Calculated properties

wurtzite GaN, Ta substituting for Ga, charge +1, spin 1/2, about Cs symmetry, nucleus: Ga with 4 N at 1.93 to 1.97 Å, 3.19 Å from the atom with the most spin; r2SCAN on HSE06 geometries (remark: the isotropic part lacks core polarization; in a test radical the isotropic part was over 25% off the all-electron value); ⁶⁹Ga isotropic hyperfine coupling 211 MHz; b(⁶⁹Ga) (axial hf term, A∥ = a + 2b) 4.61 MHz